Simulation summary

Formula & Case & Method & Remark & Apparent barrier referenced to separated reactants [eV] & Reverse barrier from the adsorbed products [eV] \\
\hline
α-cristobalite SiO$_2$(101) with 4.9 single Si-OH groups per nm² & reaction O-Co(C5H5)* + MeOH → O-Co(OMe)* + CpH (co-reactant's ligand exchange; following O-H* + CoCp2 → O-Co(C5H5)* + CpH; the grafted Co is bonded to one O and one OH of the surface), 1.63 nm² cell & rev-vdW-DF2//r2SCAN+rVV10 & r2SCAN+rVV10 missed its lab check on barriers; a spin crossing wasn't calculated; the reference surface isn't in its lowest form; the reference surface relaxed to a lower form & 0.17 & 0.71 \\